First-principles data

Calculations on a free-standing 0.41 nm thick (111) film of CoAl [Pm-3m] (5 atomic layers, both faces Al-terminated, 300 K, current along [1-21]) with r2SCAN on rescaled PBEsol geometries (remark: not checked against measurements) yield a CRTA conductivity divided by the bulk value at identical τ of 1.24.